First-principles data

HLE16 gives C<sub>3</sub>ClN (No. 11) (at 3 GPa) (remark: doubtful) a harmonic average of the effective mass of holes over crystal directions of 1.785 mₑ.

DFT (LDA) gives Br<sub>6</sub>IRb (No. 166) a harmonic average of the effective mass of holes over crystal directions of 0.160 mₑ and a median ħω of optical transitions of 1.234 eV.

DFT (r2SCAN) predicts that AlO<sub>6</sub>SbZn<sub>2</sub> (No. 146) has a harmonic average of the effective mass of holes over crystal directions of 2.465 mₑ.

HSE06+D3(BJ) gives As<sub>2</sub>C<sub>2</sub>F<sub>12</sub>N<sub>2</sub>Te<sub>4</sub> (No. 14) (remark: doubtful) a harmonic average of the effective mass of holes over crystal directions of 4.624 mₑ.

SCAN+rVV10 gives Cl<sub>4</sub>FrK<sub>2</sub>Rb (No. 10) (remark: doubtful) a harmonic average of the effective mass of holes over crystal directions of 1.663 mₑ.

DFT-PBEsol gives CuLi<sub>2</sub>S<sub>4</sub>Sb (No. 7) a harmonic average of the effective mass of holes over crystal directions of 0.805 mₑ.

TASK gives FLuS (No. 166) a harmonic average of the effective mass of holes over crystal directions of 0.625 mₑ.

DFT (r2SCAN) gives Ga3B3P2Sb4 (Cm) (remark: doubtful: the gap is so narrow that the bands may be inverted) a harmonic average of the effective mass of holes over crystal directions of 0.166 mₑ.

EV93 gives Ag<sub>3</sub>RbS<sub>2</sub> (No. 12) a harmonic average of the effective mass of holes over crystal directions of 0.874 mₑ.

r2SCAN+rVV10 gives GeH<sub>2</sub>I<sub>2</sub> (No. 12) (remark: doubtful) a harmonic average of the effective mass of holes over crystal directions of 1.205 mₑ.

TASK predicts that Hg<sub>3</sub>Pb<sub>2</sub>Te<sub>5</sub> (No. 119) has a harmonic average of the effective mass of holes over crystal directions of 0.578 mₑ.

WC predicts that Li<sub>9</sub>NO<sub>3</sub> (No. 221) has a harmonic average of the effective mass of holes over crystal directions of 1.468 mₑ.

GLLB-SC gives BeGe<sub>2</sub>MgP<sub>4</sub> (No. 82) a harmonic average of the effective mass of holes over crystal directions of 0.321 mₑ.

mTASK predicts that LiNaTe<sub>2</sub>Zn (No. 156) ((0001) biaxial strain, ε = -1.5%) has a harmonic average of the effective mass of holes over crystal directions of 0.562 mₑ.

optB88-vdW gives As<sub>2</sub>F<sub>12</sub>Zn (No. 2) (at 4.5 GPa) (remark: doubtful) a harmonic average of the effective mass of holes over crystal directions of 4.044 mₑ.

TASK gives Ba<sub>6</sub>MoO<sub>12</sub>W (No. 148) ((10-10) biaxial strain, ε = +2%) (remark: doubtful) a harmonic average of the effective mass of holes over crystal directions of 4.803 mₑ.